Within HISS, trigonal NbTi$_{4}$Mo (P3m1) is found to have a mean density of states in a window of roughly ±0.2 eV centred on E$_{F}$ of 0.911 states/eV per atom.